hexagonal BaZnGe (No. 194) by HISS -> electronic density of states near the Fermi level (within about 0.2 eV) 0.096 states/eV per atom
rhombohedral BaCu (No. 166) by DFT (r2SCAN) -> electronic density of states near the Fermi level (within about 0.2 eV) 0.660 states/eV per atom, c-axis Drude plasma frequency 2.638 eV, ⟨ρλ⟩ (orientational average) 37.06 10⁻¹⁶ Ω m², basal-plane ρλ 38.31 10⁻¹⁶ Ω m², ρ$_0$ × λ (∥ c) 34.77 10⁻¹⁶ Ω m²
CaCu5-type SrPt$_5$, -1.2% biaxial strain in the (10-10) plane by LAK -> electronic density of states near the Fermi level (within about 0.2 eV) 0.538 states/eV per atom
hexagonal FeSi (No. 191), on the lattice of FeGe by hybrid DFT (HSE06) -> electronic density of states near the Fermi level (within about 0.2 eV) 0.301 states/eV per atom, spin polarization near the Fermi level -6.45 %, maximum atom-resolved spin moment 2.881 Bohr magnetons
orthorhombic SnGe$_5$C$_2$ (No. 35), at 6 GPa by DFT-PBEsol -> electronic density of states near the Fermi level (within about 0.2 eV) 0.219 states/eV per atom
tetragonal SrPtSn$_2$Si (No. 107) by optB86b-vdW -> electronic density of states near the Fermi level (within about 0.2 eV) 0.281 states/eV per atom
Ba2Cd2Au4ZnCu (C222) by DFT (r2SCAN) (remark: doubtful) -> electronic density of states near the Fermi level (within about 0.2 eV) 0.363 states/eV per atom
tetragonal La$_2$Pd$_2$PBiO$_2$ (No. 99) by HSE12s -> electronic density of states near the Fermi level (within about 0.2 eV) 0.365 states/eV per atom
tetragonal Cd$_2$Cu (No. 139) by PBEsol+SOC -> electronic density of states near the Fermi level (within about 0.2 eV) 0.241 states/eV per atom, Fermi velocity averaged over the Fermi surface 13.76 10⁵ m/s
trigonal ZrNb$_2$Si$_2$C$_5$ (No. 156) by hybrid DFT (HSE06) -> electronic density of states near the Fermi level (within about 0.2 eV) 0.275 states/eV per atom
cubic Ti$_3$Rh (No. 223) by HISS -> electronic density of states near the Fermi level (within about 0.2 eV) 0.873 states/eV per atom
rhombohedral BAl$_4$AsSb$_4$ (No. 160) by hybrid DFT (HSE06) -> electronic density of states near the Fermi level (within about 0.2 eV) 0.038 states/eV per atom
monoclinic Ta$_2$CuPdAl$_2$ (No. 12) by hybrid DFT (HSE06) -> electronic density of states near the Fermi level (within about 0.2 eV) 0.451 states/eV per atom
hexagonal PdCu$_2$Sn$_2$ (No. 187) by DFT-PBEsol -> electronic density of states near the Fermi level (within about 0.2 eV) 0.281 states/eV per atom, Voigt–Reuss–Hill shear modulus 31.46 GPa, isotropic Young's modulus in the Voigt–Reuss–Hill (VRH) scheme 86.26 GPa, C11 158.1 GPa, C12 114.1 GPa, C13 57.77 GPa
tetragonal YGeTe (No. 129) by DFT-PBEsol -> electronic density of states near the Fermi level (within about 0.2 eV) 0.514 states/eV per atom, Voigt–Reuss–Hill shear modulus 41.14 GPa, isotropic Young's modulus in the Voigt–Reuss–Hill (VRH) scheme 102.3 GPa, C11 122.2 GPa, C12 44.47 GPa, C13 42.51 GPa
WC-type MoC, +3% biaxial strain in the (10-10) plane by sX-LDA -> electronic density of states near the Fermi level (within about 0.2 eV) 0.184 states/eV per atom, Fermi velocity averaged over the Fermi surface 5.945 10⁵ m/s
Ta2MoSe4Te2 (P3m1), -1.2% uniaxial strain along [11-20] by hybrid DFT (HSE06) -> electronic density of states near the Fermi level (within about 0.2 eV) 0.554 states/eV per atom
tetragonal SrNiRuGe$_2$ (No. 119), -3% biaxial strain in the (001) plane by DFT (r2SCAN) -> electronic density of states near the Fermi level (within about 0.2 eV) 0.302 states/eV per atom, ΔE vs. the undeformed cell 18.29 meV atom⁻¹, average of the two in-plane principal stresses (tension taken as positive) -4.989 GPa
NiAs-type ScTe (P63/mmc), -2% biaxial strain in the (11-20) plane by DFT-PBEsol -> electronic density of states near the Fermi level (within about 0.2 eV) 0.776 states/eV per atom, ΔE vs. the undeformed cell 7.538 meV atom⁻¹, average of the two in-plane principal stresses (tension taken as positive) -2.439 GPa
La3In2Ge (P-3m1) by DFT (r2SCAN) -> electronic density of states near the Fermi level (within about 0.2 eV) 0.484 states/eV per atom, intraband plasma frequency ω$_p$ (isotropic average) 3.001 eV, in-plane Drude plasma frequency 2.899 eV, c-axis Drude plasma frequency 3.193 eV, ⟨ρλ⟩ (orientational average) 28.44 10⁻¹⁶ Ω m², basal-plane ρλ 29.16 10⁻¹⁶ Ω m²
orthorhombic HfTi$_2$NbN$_4$ (No. 25), on the lattice of HfZr2NbN4 by DFT (r2SCAN) -> electronic density of states near the Fermi level (within about 0.2 eV) 0.488 states/eV per atom
trigonal Ta$_4$Zr$_2$C$_3$ (No. 156) by r2SCAN-L -> electronic density of states near the Fermi level (within about 0.2 eV) 0.727 states/eV per atom
tetragonal LaRhGe (No. 109) by SCAN+rVV10 -> electronic density of states near the Fermi level (within about 0.2 eV) 0.519 states/eV per atom
tetragonal LaAu$_2$Sn$_2$ (No. 139), on the lattice of LaAu2Ge2 by HSEsol -> electronic density of states near the Fermi level (within about 0.2 eV) 0.203 states/eV per atom